- Nb5Al3B [P63/mcm], compare: mixture: RPBE DFT-RPBE band gap energy Eg 0.00 eV
- Si7B6O23 [Ima2], compare: mixture: RPBE DFT-RPBE band gap energy Eg 5.95 eV
- KLi(ClO4)2 [P-3], compare: mixture: RPBE DFT-RPBE band gap energy Eg 5.56 eV
- potassium aluminum sulfate [P-3m1], compare: structure: RPBE DFT-RPBE band gap energy Eg 5.27 eV
- 2H-lanthanum dibromide, compare: mixture: RPBE DFT-RPBE band gap energy Eg 0.86 eV
- K3ON3 [P4/mbm], compare: mixture: RPBE DFT-RPBE band gap energy Eg 1.02 eV
- PtIr2Mg5 [I4_1/amd], compare: mixture: RPBE DFT-RPBE band gap energy Eg 0.00 eV